Formula  Space group  Case  Theory  Valence band maximum below the vacuum level [eV]
Li2O5Te2  Pbcn, orthorhombic  (110) slab  r2SCAN  6.2